Calculated properties

According to AM05, monoclinic MgCd2Zn5O8 (space group Pm) has a harmonic mean of the directional hole effective masses of 0.450 m_e and a mixing energy relative to Mg3Zn5O8 and Cd3Zn5O8 in the Pm structure of -8.621 meV/atom.
According to vdW-DF3-opt2, Ag substituting for Sn in CaSn2Br6 (space group C2/m) (1 in 6) has a calculated largest energy gap near the Fermi level of 2.296 eV and a calculated energy gap between occupied and unoccupied states of 0.000 eV.